Calculated properties

| Crystal | Symmetry | Functional | a-axis hole mass m_h,a [m_e] | m_h* (∥ b) [m_e] |
|---|---|---|---|---|
| HfCrKS4 | P2/m | r²SCAN | 0.38 | 1.1 |